Computed values

Compound & Space group & System & Method & Remark & Result \\
\hline
Ag$_2$Zn$_2$InGaS$_6$ & P1 & - & vdW-DF2 & - & atomic volume 24.3 A^3/atom \\
BaSr$_3$Ca$_2$Tc$_2$O$_{12}$ & P$\bar{4}$ & - & HSE & doubtful: it includes the strain energy of another functional's geometry & formation energy -2.35 eV per atom \\
Pt$_5$Al & P4/mmm & neutral Pt vacancy (V$_{Pt}$) (site 2 of 3), 54-atom host supercell & DFT-LDA & - & mean density of states in a window of roughly ±0.4 eV centred on E$_F$ 0.988 states/eV per atom \\
Zr3Al2O & P4132 & N substituting for O, 1 in 4 & GGA-PBEsol & - & substitution energy 1.85 eV \\
KRhTe$_2$ & P$\bar{3}$m1 & - & PET-OMAD-S (machine-learned potential) & - & lowest zone-center optical phonon frequency (negative if imaginary) 89.52 cm-1 \\
La$_3$Pt$_2$NiSn$_3$ & P$\bar{6}$2m & - & r²SCAN & - & a 7.690 Å; lattice constant c 4.110 Å; volumetric mass density 9.638 g/cm^3; average distance from each atom to its closest neighbor 2.921 Å; separation of the closest pair of atoms 2.749 Å \\
Li$_4$Ca$_3$Si$_2$N$_6$ & C2/m & neutral N vacancy (V$_{N}$) (4-fold site), 30-atom host supercell & r²SCAN+D3(BJ) & - & calculated widest band gap in the vicinity of the Fermi level 1.481 eV; calculated HOMO-LUMO energy gap ΔE$_{HL}$ 0.444 eV \\
Heusler TiFe$_2$Al & - & - & GGA-PBEsol & - & mean density of states in a window of roughly ±0.2 eV centred on E$_F$ 0.891 states/eV per atom; average v$_F$ 2.162 10⁵ m/s; spin polarization around the Fermi energy -73.68 %; maximum atom-resolved spin moment 0.584 μB \\
ZrTi$_6$N$_7$ & I4/mmm & substitutional Cl on the N site (Cl$_{N}$) (site 1 of 4), dopant: Cl, 7.14% & r²SCAN & - & a 3.018 Å; lattice constant c 32.73 Å; average distance from the impurity site to the 6 nearest atoms 2.546 Å; atomic volume change ΔΩ/Ω$_0$ 7.252 % \\
FrRb$_3$Se$_2$ & P$\bar{4}$m2 & neutral Fr vacancy (V$_{Fr}$), 24-atom supercell, referenced to the pure elements & LAK & doubtful: it includes the strain energy of another functional's geometry & ΔE$_f$ 2.60 eV \\
ZrCu$_2$Zn & Fm$\bar{3}$m & neutral Zr vacancy (V$_{Zr}$), 32-atom host supercell & rMS-RPBEl & - & mean density of states in a window of roughly ±0.4 eV centred on E$_F$ 0.495 states/eV per atom \\
CsAgPbF$_6$ & P312 & - & GAM & - & bulk modulus B 19 GPa \\
KNN (KNaNb$_2$O$_6$) & Pm & substitutional Li on the K site (Li$_{K}$), site fraction 1/4 & DFT-LDA & doubtful: it includes the strain energy of another functional's geometry & substitution energy 0.47 eV \\
2H-MoSSe & - & 2D form, 2-layer & rev-vdW-DF2 & doubtful & electron band mass 0.54 m_e \\
LaMo$_{23}$Ir$_8$ & I$\bar{4}$m2 & - & HSE & doubtful: the cell's symmetry or starting geometry may have kept it from a lower structure & mean density of states in a window of roughly ±0.4 eV centred on E$_F$ 0.893 states/eV per atom \\
CaNiGe & P4/nmm & (100) surface, 8.3 Å film & GGA-PBEsol & - & mean density of states in a window of roughly ±0.2 eV centred on E$_F$ 0.677 states/eV per atom \\